r2SCAN+rVV10 run on α-cristobalite SiO₂(101) surface with 4.9 single silanol groups/nm², reaction O-AlCl2* + N2H4 → O-AlCl(NHNH2)* + HCl (co-reactant's ligand exchange; following O-H* + AlCl3 → O-AlCl2* + HCl; the grafted Al is bonded to one O and one OH of the surface), 1.63 nm² cell finished: reaction-induced change in the cell's outward surface dipole, with any gaseous byproduct removed, relative to the surface before the step = 0.40 e Å
r2SCAN with half a core hole run on amorphous multicomponent oxide with In, Ga and Zn cations in a mole ratio of 5:1:6, O atom (neighbours Zn at 1.90 Å (which has 3 O), Zn at 1.91 Å (3 O), Zn at 1.98 Å (5 O), In at 2.23 Å (5 O); 3.08 Å from the defect) at an O vacancy (charge +2; the missing O was bonded to 4 Zn; nearest metals Zn at 2.5 Å, Zn at 2.6 Å, Zn at 2.6 Å, Zn at 2.9 Å and Zn at 3.0 Å), 1 eV broadening, energy scale calibrated to ZnO's measured peak (remark: such values missed their lab check; a learned potential made the glass) finished: oxygen K-edge photoabsorption onset (defined by σ reaching 0.25 Mb) = 531.48 eV, O K-edge absorption centroid position in the 528–548 eV window = 539.19 eV, 1st peak energy in O K-XANES (of 4 peaks) = 532.8 eV, E_peak (O K-edge XAS, 2nd of 4 peaks) = 537.1 eV, position of the 3rd of 4 oxygen K-edge X-ray absorption peaks = 540.1 eV, E_peak (O K-edge XAS, peak 4 of 4) = 544.4 eV
RPBE//rev-vdW-DF2 run on AlH(CH₃)₂(ad) → Al(CH₃)₂(ad) + H(ad) on Al/Ni-terminated NiAl(110) precovered with PF₃ at 3.2 × 10¹⁴ cm⁻², 0.94 nm² cell (remark: this method puts whole depositions too far uphill) finished: ΔE_rxn (species adsorbed separately) = -0.17 eV
DFT (r2SCAN) run on amorphous multicomponent oxide with In, Ga and Zn cations in a mole ratio of 4:1:1, In atom (bonded to 6 O; 3.77 Å from the defect) at interstitial H (charge -1; as a hydroxyl; nearest metals In at 2.6 Å, In at 2.7 Å, In at 2.8 Å, Zn at 3.2 Å and In at 3.2 Å) (remark: such values missed their lab check, which had only other elements; a learned potential made the glass; it may ionize in a larger cell; metals trap two of the electrons, and in HSE06 such forms are almost never as stable as charge +1) finished: ¹¹⁵In NQCC (C_Q) = -158 MHz, EFG tensor asymmetry = 0.74
HSE06 on r2SCAN geometries run on In-Zn-O in the amorphous phase (In:Zn at. ratio 2:1), O atom (bonded to 4 Zn at 1.89 to 2.02 Å), defect-free, quenched sample 3 (remark: such values missed their lab check; a learned potential made the glass) finished: ¹⁷O C_Q = 2.16 MHz
binary-encounter-Bethe (BEB) theory on Hartree-Fock orbitals with an ωB97M-V threshold run on gaseous Sb(SiMe3)Cl2, name: dichloro(trimethylsilyl)antimony (remark: not checked against measurements) finished: σ_ion (total, electron impact, 70 eV) = 22.2 Å², σ_ion (total, electron impact, 100 eV) = 21.1 Å², σ_ion (total, electron impact, 200 eV) = 16.1 Å², σ_ion (total, electron impact, 500 eV) = 9.16 Å², σ_ion (total, electron impact, 1000 eV) = 5.48 Å²
hybrid DFT (HSE06) run on zinc blende gallium(III) phosphide, (Mg_{Ga}–Si_{Ga}) defect complex, in its lowest form at each charge (remark: not checked against measurements) finished: formation energy change ΔE_form of the defect in charge state 0 for a -1.5% hydrostatic change in cell volume = 21 meV, formation energy change ΔE_form of the defect in charge state 0 for a +1.5% hydrostatic change in cell volume = -22 meV, formation energy relative to the unstrained crystal at -2% biaxial strain in the (001) plane, most stable orientation, defect charge 0 = 14 meV, formation energy relative to the unstrained crystal at +2% biaxial strain in the (001) plane, most stable orientation, defect charge 0 = -59 meV, E_form(ε = -1%) − E_form(ε = 0), uniaxial σ ∥ [110], q = 0, lowest-energy orientation = 3 meV, E_form(ε = +1%) − E_form(ε = 0), uniaxial σ ∥ [110], q = 0, lowest-energy orientation = -16 meV
rev-vdW-DF2//r2SCAN+rVV10 run on clean In₀.₅Ga₀.₅As (110), reaction Ga(CH3)3(g) → Ga(CH3)2* + CH3* (dissociative adsorption; Ga(CH3)2 goes to the As atom and CH3 to the Ga atom) at two bonded surface atoms (bare Ga and bare As), 1.46 nm² cell (remark: not checked against measurements; one random arrangement of the alloy) finished: reactant adsorption energy (negative if bound) = -0.80 eV, reaction energy from separated reactants to product = -1.08 eV
r2SCAN+rVV10 run on pristine Ru(0001) slab, band of the skeletal bend at N bonded to two C and two Ru (mixed with the Ru-C stretch of CH2 bonded to N and Ru; one mode per cell) at the reacting site after the step NMe2* → MeN=CH2* + H* (earlier: NMe2 is adsorbed alone), 1.0 nm² cell (remark: the product may have lower forms) finished: assigned motion's contribution to the vibrational band = 45 %
harmonic transition-state theory on RPBE//rev-vdW-DF2 run on the reaction Al(CH3)2Cl* → Al(CH3)2* + Cl* on Al/Sc-terminated Al3Sc(111) precovered with 2.5 (MeCp) per nm², 2.03 nm² cell (remark: the surface itself rearranges; the layer rearranges into a higher form than its reference, and a lower one may exist; may include a further rebuilding of the surface; may be too fast, as any rise to the separated fragments isn't counted) finished: log10 of the reactive sticking coefficient at 300 °C, neglecting site blocking by the layer = -15.8
DFT (PBEsol) run on Co diffusion along the coincident-site Cu(111)/TaN(0001) heterointerface (N-terminated, WC-type TaN), matched at 4:3 surface cells, rotated by 30°, TaN strained by -0.6% and -0.6% (remark: the same calculation in r2SCAN missed its lab check; an idealized interface) finished: E_segr vs the solute in its ground-state site in bulk Cu (<0 = bound) = -0.48 eV
DFT (r2SCAN) run on baddeleyite (zirconium dioxide), (Cl_{O}–Hf_{Zr}) defect complex, charge +1, on the O site with 3 Zr at 2.05 to 2.16 Å finished: q_Bader(O) for one atom 4.9 Å from the defect center = -1.35 e, q_Bader(O) for one atom 5.0 Å from the defect center = -1.34 e, q_Bader(O) for one atom 5.4 Å from the defect center = -1.34 e
HSE06 ΔSCF on r2SCAN+rVV10 geometries run on Br-terminated Si(100)-(2×1) (one Br per dimer atom), surface Si atom (bonded to 3 Si, and to C of the adsorbate; 2.0 Å below the adsorbate-free surface's top heavy atom) beside reacted InMe3 (split into C2H6BrIn (with Br from the slab, with no bond to the surface) and CH3 (on Si)), coverage 0.85 per nm² (remark: its lab check passed, but had no case like this; other products may be lower) finished: Si 2p3/2 core-level binding energy (CLBE, from the surface's pre-adsorption vacuum level, aligned to one measured peak) = 104.87 eV, XPS chemical shift of Si 2p3/2 from the substrate component = 0.06 eV
ωB97M-V/SMD//B3LYP-D4 run on the aqueous cleavage of the Si-N bond of SiF3-NHSiH3 (a cluster model of silicon nitride) by H3PO4, 4 further explicit waters, etchant at 1 mol/L, associative path (remark: this method missed its lab check) finished: free energy of the adduct INT4 relative to the isolated reactants at 25 °C = -29.0 kJ mol⁻¹, G(TS5, Si–N cleavage) − G(separated reactants) at 25 °C = 8.0 kJ mol⁻¹, G_rel of the product complex (25 °C, reference: infinitely separated reactants) = -44.7 kJ mol⁻¹
a mean-field microkinetic model on rev-vdW-DF2 (worse than guessing on published processes) run on thermal ALD of NbSi2 on Si-terminated NbSi2(10-12) from NbCp(CO)4, then SiH2Cl2, doses: 10 Pa for 2 s then 100 Pa for 10 s, with 5 s purges (remark: this model missed its lab check; the model has no sink for the precursor's carbon, so any that stays limits growth; some by-products' volatility is assumed; saturation is unsure, as dense layers rebuild the surface; no growth of NbSi2, with solid SiC favoured; that may be false, as this functional puts deposition too far uphill) finished: net per-cycle Nb growth at 100 °C = 0.00 atoms/nm², net per-cycle Si growth at 100 °C = 0.00 atoms/nm², net per-cycle Nb growth at 300 °C = -0.035 atoms/nm², net per-cycle Si growth at 300 °C = -0.071 atoms/nm²
rev-vdW-DF2 on r2SCAN+rVV10 geometries run on MgAl₂O₄ glass, one Kr atom, at one cell's bottleneck, in a ring of 4 Al, 1 Mg and 5 O atoms, centred 1.98 Å from the nearest atom of the undisturbed glass, closest contact Kr to O 2.49 Å (remark: not checked against measurements; a learned potential made the glass; bonds of the glass change; a lower path may be missing) finished: permeation activation energy EP (maximum along the most favorable pathway through the glass, measured from the free gas) = 7.46 eV, migration barrier from the lowest-energy site to the highest saddle point on the most favorable path through the glass = 4.40 eV
rev-vdW-DF2 run on CH₃CH₂O on C₆H₆-precovered Mo(110) (1.7 C₆H₆/nm²), 1.75 nm² cell finished: minimum adsorbate–surface O–Mo distance = 2.14 Å, d_C–H of the adsorbed species = 1.10 Å, C-C bond length of the adsorbed species = 1.51 Å, d_C–O of the adsorbed species = 1.45 Å
r2SCAN ΔSCF on HSE06 geometries run on amorphous Al2O3 on amorphous InGaZnO4, O atom (bonded to 3 Al at 1.75 to 2.01 Å; 3.2 Å from the defect's centre; 3.0 Å into the amorphous Al2O3 from the interface) at an O vacancy with added S (charge +2; 5.6 Å into the amorphous Al2O3 from the interface) in a stack (remark: atoms' shifts narrowly missed their lab check; one small model of the interface; includes a wider rearrangement of the stack) finished: ΔBE (O 1s, same atom, with defect minus without) = 0.47 eV
DFT (r2SCAN) run on In-Zn-O in the amorphous phase (In:Zn at. ratio 5:1), O atom (bonded to 4 In at 2.08 to 2.23 Å), defect-free, quenched sample 4 (remark: such values missed their lab check; a learned potential made the glass) finished: ¹⁷O C_Q = 2.82 MHz, EFG tensor asymmetry = 0.89
r2SCAN+rVV10//rev-vdW-DF2 run on the reaction CH3C(CH)N* → CH2C(CH)N* + H* on Co/Si-terminated CoSi2(110) (remark: not checked against measurements) finished: ΔE_rxn (species adsorbed separately) = -0.20 eV
PBE0-D3(BJ)//ωB97X-D3(BJ) run on gas-phase ligand exchange Co(Me-amd)2 + SiH2Cl2 → Co(Me-amd)Cl + SiH2ClN(C(CH3)(NCH3))(CH3), Me-amd: N,N'-dimethylacetamidinate (remark: not checked against measurements; DFT didn't confirm the whole path) finished: H(TS) − H(separated reactants) at 298 K, quartet path, step 2 of 2 = -36.1 kJ mol⁻¹
hybrid DFT (HSE06) run on cuprite copper(I) oxide, (Cl_{O}–Vac_{O}) defect complex, in its lowest form at each charge (remark: one charge is only metastable; not checked against measurements) finished: transition level ε(+/0) measured from the VBM = 1.52 eV, dε(+1/0)/dP, referenced to the VBM = -60 meV/GPa, rate of change with pressure of EC − ET for the (+1/0) level = 84 meV/GPa
r2SCAN+rVV10 run on otherwise clean (001) surface of InAs in the β2(2×4) structure, reaction AsH2C(CH3)3(g) + CH3* → AsHC(CH3)3* + CH4(g) (exchange with a surface group; the molecule's H atom bonds to the surface group's C atom, and the rest of the molecule stays on the surface) at a surface In atom at the trench's edge, a neighbouring As bears H, 2.96 nm² cell finished: zero-point energy correction to the activation energy from the adsorbed state = -0.08 eV, ΔZPE of the transition state relative to the separated reactants = -0.07 eV, ZPE(adsorbed state before reaction) − ZPE(separated reactants) = 0.01 eV, ZPE contribution to the overall reaction energy, with reactants and products both at infinite separation = 0.03 eV
DFT (r2SCAN) run on Ge [Fd-3m], Pd on Ge's site at the 30° Shockley partial, Burgers vector 1/6⟨112⟩, line along ⟨110⟩, glide plane (111), core structure: glide set, with its core atoms paired along the line, one defect per 16.1 Å of line (remark: this method missed its lab check in Si) finished: defect–dislocation binding energy at EF = EV + 0.09 eV, positive for attraction = 1.02 eV, defect–dislocation binding energy at EF = EV + 0.23 eV, positive for attraction = 1.07 eV
r2SCAN+rVV10 run on SiH₂Cl₂ on fluorinated h-La₂O₃(0001) (15.0 F/nm²), coverage 0.83 per nm², intact (remark: not checked against measurements; one of several forms of this termination; the surface is metastable, as it has a lower form) finished: adsorption energy (negative if bound) = -0.60 eV
HSE06 on r2SCAN geometries run on O-substituted 4H-SiC (P63mc, 6.25% of Si atoms replaced, dopant density 3.0×10²¹ cm⁻³), periodic array of neutral dopants, site beside 4 C (quasi-cubic), at the undoped r2SCAN lattice, site symmetry m, no spin-orbit coupling (remark: not checked against measurements; the structure may be peculiar to so small a cell; another form is close in energy, and other methods may prefer it; one dopant per cell can't show mixed charge states) finished: number of mobile carriers per dopant in the bands of the host = 0.00
rev-vdW-DF2 run on pristine (111) facet of Au, ordered monolayer of the thiol C11H24OS (R-SH → RS* + ½ H2, R = 11-hydroxyundecyl), 5.49 molecules per nm², 2 per cell (remark: this kind of calculation missed its lab check; without the metal adatoms that real thiolates bind; without the herringbone reconstruction) finished: monolayer thickness (top atom of the uncoated surface to top atom of the molecules, excluding H) = 15.9 Å
DFT (r2SCAN) run on alpha-aluminum oxide, (Ca_{Al}–F_{O}) defect complex, charge -2, atom: F with 2 Al at 1.79 to 2.02 Å, 1 Ca at 2.18 Å and 4 O at 2.19 to 2.33 Å, part of the defect finished: net Bader charge on F in the ground state = -0.94 e
HSE06 on r2SCAN geometries run on Ga-Zn-O in the amorphous phase (Ga:Zn at. ratio 1:5), Zn atom (neighbours O at 1.94, 1.95 and 2.00 Å; nearest metal Zn at 2.51 Å; 2.19 Å from the defect) at an O vacancy holding one H (charge 0; as H on metal; the missing O was bonded to 5 Zn; nearest metals Zn at 2.0 Å, Zn at 2.2 Å, Zn at 2.2 Å, Zn at 2.4 Å and Zn at 2.5 Å) (remark: a learned potential made the glass; it may ionize in a larger cell; this form is never the stable one in HSE06) finished: s-like net spin within the atom's PAW radius = 0.055 electrons, p-electron spin moment of the atom within its PAW sphere = 0.045 electrons, d contribution to the atomic spin moment inside the PAW sphere = 0.018 electrons
DFT (r2SCAN) run on trinickel silicide (Ni₃Si) [Pm3̄m, No. 221], one P atom captured by the Ni monovacancy, P next to 11 Ni and 1 Si, one Si atom moved from its own site to a site of Ni, including the vacancy's formation, P taken from PH3 with release of H2, removed Ni referred to the pure element (remark: not checked against measurements) finished: solution energy without ZPE correction = 0.42 eV, solution energy E_sol including zero-point energy = 0.22 eV
DFT (r2SCAN) run on amorphous In-Ga oxide (In:Ga = 1:1), In atom (bonded to 5 O at 2.08 to 2.26 Å) (the lower in coupling of 2 such), defect-free, quenched sample 8 (remark: such values missed their lab check, which had only other elements; a learned potential made the glass) finished: ¹¹⁵In NQCC (C_Q) = 206 MHz, EFG tensor asymmetry = 0.34
a mean-field microkinetic model on rev-vdW-DF2 (worse than guessing on published processes) run on three-step thermal ALD of rhodium on the Rh(100) surface with a Rh(hfacac)(CO)₂–O₂–H₂ pulse sequence, doses: 10 Pa for 2 s then 100 Pa for 10 s then 100 Pa for 10 s, with 5 s purges, hfac: hexafluoroacetylacetonate (remark: this model missed its lab check; the model has no sink for the precursor's carbon, so any that stays limits growth; saturation is unsure, as dense layers rebuild the surface; the precursor may go on decomposing, so the real window may end far lower) finished: onset temperature of the ALD window in a scan from 50 to 400 °C = 50 °C